DFT results

At the r2SCAN+rVV10 level, ScCrF5 in C2/c, No. 15 (remark: the magnetic order is undecided) shows a largest atomic moment of 3.02 μB, a magnetisation of 0.47 T and a lead of parallel spins over the best other order of 0.0 meV per magnetic atom.